First-principles data

compound	space group	case	theory	remark	result
50% Zr-substituted polar orthorhombic HfO2 (Pca21) with layer-by-layer dopant filling of adjacent cation planes normal to b	-	stress-free, Hf16Zr16O64 cell, single domain, axis 1 the long one and 3 along the polarization as counted from fluorite	r2SCAN+rVV10	not checked against measurements	piezoelectric modulus d33 -2.4 pm/V; piezoelectric modulus d31 -2.4 pm/V; piezoelectric modulus d32 -2.4 pm/V; piezoelectric modulus d15 -2.5 pm/V; piezoelectric modulus d24 7.3 pm/V; d33,f with in-plane substrate clamping, along c -3.91 pm/V
free pair of neutral molybdenum and tungsten atoms	-	lowest electronic state found, spin-unrestricted	scalar-relativistic r2SCAN	spin-contaminated, so the true ground state's may differ	Nα − Nβ at R = 1.4 Å 0.00; Nα − Nβ at R = 2 Å 0.00
rearranged F-bearing amorphous SiO2 surface in which 2.8 O atoms per nm² have each been replaced by 2 F	-	reaction O(surface) + F2(g) → 2 F(surface) + 1/2 O2(g), 1.45 nm² cell	r2SCAN+rVV10	not checked against measurements; one patch of a glass that a learned potential made	average ΔE of reaction over the coverage range from zero to the present coverage -4.25 eV
180° domain boundary on (11-20) in wurtzite BeO	-	the armchair inversion boundary, at -2% biaxial strain across the polar axis	LDA on r2SCAN+rVV10 geometries	not checked against measurements	domain wall energy 315.3 mJ/m²; activation energy per unit area for moving the entire domain wall one step 352.2 mJ/m²
copper (Cu)	Fm-3m	Mg_Cu at the 1/2⟨110⟩ edge dislocation, Burgers vector 1/2⟨110⟩, line along ⟨112⟩, glide plane (111), one defect per 8.7 Å of line	DFT-PBEsol	-	shortest bond length of Mg at the dislocation core 2.52 angstrom; Loewdin partial charge of the magnesium atom at the dislocation core 0.94 e; distance r from the core center, most stable site 4.3 angstrom; excess Voronoi volume of its most stable site in the clean dislocation core 5.9 %
4H-silicon carbide	-	Al substituting for Si (Al(Si)), 4H polytype, charge 0, spin 1/2, on the hexagonal site of Si, about C1 symmetry, nucleus: Al with 4 C at 1.97 to 2.01 Å, part of the defect, 2.01 Å from the atom with the most spin	PBEsol on HSE06 geometries	the cell is far too small for this state; sensitive to the k-mesh	²⁷Al CQ 2.92 MHz; spin density integrated over the atom's Voronoi cell 0.011 electrons
Gd-substituted polar orthorhombic Hf0.5Zr0.5O2 with Gd on 6.25% of cation sites and 1.56% of the O sites vacant to compensate it	-	(001) film at -1% biaxial strain, one quasi-random Hf15Zr15Gd2O63 cell, uniform polarization reversal with the polar and spacer layers swapping roles	r2SCAN+rVV10	-	anion switching displacement relative to the cations (mean) 0.548 angstrom; effective charge of an anion over its travel -2.00 e
non-crystalline In-Zn oxide of metal composition In:Zn = 5:1	-	In atom (bonded to 5 O; to 6 O without the defect; 2.80 Å from the defect) at an O vacancy (charge +2; the missing O was bonded to 4 In and 1 Zn; nearest metals Zn at 2.2 Å, In at 2.5 Å, In at 2.6 Å, In at 2.7 Å and In at 2.8 Å)	LAK on r2SCAN geometries	such values missed their lab check, which had only other elements; a learned potential made the glass; the sign means little, as η is near 1	¹¹⁵In nuclear quadrupole coupling constant (C_Q) 200 MHz